Computed values

| formula | symmetry | functional | result |
|---|---|---|---|
| Ag2BiF6 | C2/m | r2SCAN meta-GGA | F 2p orbital occupancy per atom 5.7; DOS-weighted average of E − E_VBM over occupied F 2p states -3.60 eV |
| Fr2TaBr6 | Fm-3m | r2SCAN+rVV10 | Ta 5d orbital occupancy per atom 3.5; Br 4p orbital occupancy per atom 5.4; DOS-weighted average of E − E_VBM over occupied Br 4p states -3.67 eV |
| K3Na2SnP3 | Cmce | r2SCAN+rVV10 | K 3p orbital occupancy per atom 6.0; DOS-weighted average of E − E_VBM over occupied K 3p states -14.39 eV; Sn 5s orbital occupancy per atom 1.3; DOS-weighted average of E − E_VBM over occupied Sn 5s states -7.61 eV; Sn 5p orbital occupancy per atom 2.4; P 3p orbital occupancy per atom 4.4 |
| CaZn2 | P6/mmm, No. 191 | r2SCAN meta-GGA | Zn 3d orbital occupancy per atom 10; centre of gravity of the occupied Zn 3d states with respect to the Fermi energy -7.32 eV |